At the LDA level, NbReS2Se2 (space group P3m1, trigonal) shows a volume of 18.4 Å³/atom.
At the AM05 level, Rb3K3Ag2O2 (space group P-4m2) shows a bulk modulus of 18 GPa.
At the LDA level, Ag4InY (space group F-43m, cubic) ((001)-plane biaxial strain: -0.5%) (remark: doubtful) shows a density of states within about 0.2 eV of the Fermi level of 0.077 states/eV per atom.
At the GGA-PBEsol level, Cl4Li2Mn (space group Fmmm, orthorhombic) (remark: doubtful: it includes the strain energy of another functional's geometry) shows a formation energy of -1.64 eV/atom.
According to GGA-PBEsol, Ba2NbO6Y (space group Fm-3m, cubic) (remark: doubtful) has a lowest optical phonon at the zone centre (negative if imaginary) of -84.53 cm⁻¹.
At the optB88-vdW level, Bi3Ga2SbTl2 (space group Pm, monoclinic) (remark: doubtful: it relaxed to a cell whose proportions differ from the given one's by over 8%) shows a volume of 31.8 Å³/atom.
At the GFN1-xTB (tight binding) level, GaIn5N6 (space group P3m1, trigonal) ((11-20)-plane biaxial strain: +1.5%) shows an energy relative to the unstrained cell of 3.085 meV/atom and a mean in-plane stress, positive in tension of 1.976 GPa.
At the PET-OMat-S (machine-learned potential) level, In3Ga2Al2P7 (space group R3m) shows a lowest optical phonon at the zone centre (negative if imaginary) of 35.17 cm⁻¹.
According to GGA-PBE, S3W (space group Pm-3m, cubic) has a volume of 25.5 Å³/atom.
According to r²SCAN, N2SnZn (space group R-3m, rhombohedral) (remark: doubtful) has a hole mass (harmonic mean over directions) of 0.633 m_e.
At the PBE+D3(BJ) level, CdI2-type HfS2 ((0001)-plane biaxial strain: -2%) shows a strain normal to the (0001) plane of 0.728 %.
According to PET-OMat-S (machine-learned potential), ordered Si0.1Ge0.9 (space group Imm2, orthorhombic) has a shear modulus (Hill average) of 44.31 GPa and a Young's modulus (Hill average) of 106.0 GPa.